Computed values

[r2SCAN molecular dynamics] initially clean TiN(100) with 8.4 O atoms added per nm², recoil ejection of TiO4 from the surface, whole TiO4 group kicked away from the surface along its normal, ligands shared with neighbours included, 1 Ti-N and 4 O-Ti surface bonds, Ti 0.25 Å below the topmost atom, 0.71 nm² slab cell at 0 K (remark: not checked against measurements): estimated outward translational kinetic energy of emitted TiO4 far from the surface, given a recoil of 29.64 eV = 0.47 eV, estimated outward translational kinetic energy of emitted TiO4 far from the surface, given a recoil of 31.27 eV = 2.87 eV